{"compound": "ScInN2", "space_group": "P-3m1", "method": "r2SCAN", "elastic modulus C13 [GPa]": 96.91, "elastic modulus C33 [GPa]": 394.9, "elastic modulus C44 [GPa]": 111.8, "Poisson's ratio νH in the Hill approximation": 0.234, "aggregate compressional wave velocity VP [km s⁻¹]": 7.568, "shear sound speed (polycrystalline) [km s⁻¹]": 4.457}
{"compound": "Ca2Ga4SO7", "space_group": "R3m", "method": "PBEsol", "elastic modulus C13 [GPa]": 52.09, "elastic modulus C33 [GPa]": 251.0, "elastic modulus C44 [GPa]": 22.68, "Poisson's ratio νH in the Hill approximation": 0.386, "aggregate compressional wave velocity VP [km s⁻¹]": 5.832, "shear sound speed (polycrystalline) [km s⁻¹]": 2.516}
{"compound": "NaAg2Cl3", "space_group": "I4/mmm", "method": "HSE06", "elastic modulus C13 [GPa]": 27.64, "elastic modulus C33 [GPa]": 54.36, "elastic modulus C44 [GPa]": 9.66, "Poisson's ratio νH in the Hill approximation": 0.363, "aggregate compressional wave velocity VP [km s⁻¹]": 3.410, "shear sound speed (polycrystalline) [km s⁻¹]": 1.582}
{"compound": "Ni2CuIn", "space_group": "P4/mmm", "method": "PBEsol", "elastic modulus C13 [GPa]": 142.2, "elastic modulus C33 [GPa]": 215.0, "elastic modulus C44 [GPa]": 105.9, "direction-averaged Drude plasma frequency [eV]": 4.426, "Drude ħω_p (ab-plane component) [eV]": 3.837, "c-axis unscreened plasma energy [eV]": 5.416}
{"compound": "Ga2AlB2N5", "space_group": "R3m", "method": "PBEsol", "elastic modulus C13 [GPa]": 103.2, "elastic modulus C33 [GPa]": 606.3, "elastic modulus C44 [GPa]": 106.4, "Poisson's ratio νH in the Hill approximation": 0.304, "Vickers hardness (empirical model) [GPa]": 15.90, "aggregate compressional wave velocity VP [km s⁻¹]": 8.848}
{"compound": "Rb4MgP2", "space_group": "R-3m", "method": "HSE06", "elastic modulus C13 [GPa]": 6.82, "elastic modulus C33 [GPa]": 34.62, "elastic modulus C44 [GPa]": 4.50, "Poisson's ratio νH in the Hill approximation": 0.302, "aggregate compressional wave velocity VP [km s⁻¹]": 3.089, "shear sound speed (polycrystalline) [km s⁻¹]": 1.646}
{"compound": "HfTaC2", "space_group": "P4/mmm", "method": "PBEsol", "elastic modulus C13 [GPa]": 125.1, "elastic modulus C33 [GPa]": 657.2, "elastic modulus C44 [GPa]": 189.4, "Poisson's ratio νH in the Hill approximation": 0.210, "aggregate compressional wave velocity VP [km s⁻¹]": 6.524, "shear sound speed (polycrystalline) [km s⁻¹]": 3.952}
{"compound": "RbLaSSe", "space_group": "R3m", "method": "PBEsol", "elastic modulus C13 [GPa]": 22.78, "elastic modulus C33 [GPa]": 56.76, "elastic modulus C44 [GPa]": 21.13, "Poisson's ratio νH in the Hill approximation": 0.261, "aggregate compressional wave velocity VP [km s⁻¹]": 3.856, "shear sound speed (polycrystalline) [km s⁻¹]": 2.194}
{"compound": "Au2AgSi", "space_group": "R-3m", "method": "PBEsol", "elastic modulus C13 [GPa]": 129.9, "elastic modulus C33 [GPa]": 204.3, "elastic modulus C44 [GPa]": 37.96, "direction-averaged Drude plasma frequency [eV]": 7.101, "Drude ħω_p (ab-plane component) [eV]": 7.111, "c-axis unscreened plasma energy [eV]": 7.081}
{"compound": "NaIn2BiI6", "space_group": "R3", "method": "AM05", "elastic modulus C13 [GPa]": 11.17, "elastic modulus C33 [GPa]": 12.73, "elastic modulus C44 [GPa]": 3.16, "Poisson's ratio νH in the Hill approximation": 0.418, "aggregate compressional wave velocity VP [km s⁻¹]": 1.879, "shear sound speed (polycrystalline) [km s⁻¹]": 0.703}
{"compound": "Na2ScO6Br", "space_group": "R-3", "method": "PBEsol", "elastic modulus C13 [GPa]": 76.39, "elastic modulus C33 [GPa]": 209.3, "elastic modulus C44 [GPa]": 68.88, "Poisson's ratio νH in the Hill approximation": 0.262, "aggregate compressional wave velocity VP [km s⁻¹]": 7.463, "shear sound speed (polycrystalline) [km s⁻¹]": 4.239}
{"compound": "Ga5P4As", "space_group": "R3m", "method": "PBEsol", "elastic modulus C13 [GPa]": 38.37, "elastic modulus C33 [GPa]": 168.3, "elastic modulus C44 [GPa]": 45.17, "Poisson's ratio νH in the Hill approximation": 0.242, "Vickers hardness (empirical model) [GPa]": 7.694, "aggregate compressional wave velocity VP [km s⁻¹]": 5.821}